First-principles data

According to TASK, a stack of SiO2 on Si(001) (model 2) (the stack's interface 2) (remark: one small model of the interface; the same calculation in HSE06 missed its lab check) has a ΔEv (Si VBM − a-SiO2 VBM) of 3.58 eV and a CBO, CBM of a-SiO2 minus CBM of Si of 3.91 eV.